Computed values

Formula & System & Method & Remark & Interatomic distance from the attacked Ta center to the leaving-group O [Å] & r(Ta_attacked–Br_molecule) [Å] & Distance d(Br–H) between the molecule's Br and the H being transferred [Å] & d(O_leaving–H_transferred) [Å] \\
\hline
amorphous phase of Ta2O5 & reaction Ta-O + HBr → Ta-Br + H-O of one molecule with one Ta-O bond, at one 1.9 Å bond picked for a low transition state and for a low product, with the attacked Ta bonded to 5 O, and the leaving O to 2 Ta at an angle of 147° to the bond, with the molecule beside it, before it reacts & r2SCAN+rVV10 & a learned potential made the glass & 1.90 & 3.07 & 1.43 & 2.76 \\